Computed values

1. first TS of the aqueous GaCl2(H2O)-SbH2 + HCl reaction (Ga-Sb bond breaking, cluster model of GaSb), 3 further explicit waters, etchant at 1 mol/L, its parts already together, a path on which the metal first binds the new group; at this point: Ga-Cl forms and Ga-O breaks: B3LYP-D4/C-PCM interatomic distance r(Ga-Sb) for the bond to the departing group 2.627 angstrom, modulus of the imaginary frequency ωi 42 cm⁻¹, Ga-Cl distance (forming bond) 2.902 angstrom, angle between the forming bond and the leaving-group bond 83 °
2. first transition state in GaSb hydrolysis in liquid water, modeled as Ga-Sb bond breaking in the GaCl2(H2O)-SbH2 cluster, 3 further explicit waters, in pure water, hydrolysis; at this point: H transfer: B3LYP-D4/C-PCM interatomic distance r(Ga-Sb) for the bond to the departing group 2.623 angstrom, modulus of the imaginary frequency ωi 642 cm⁻¹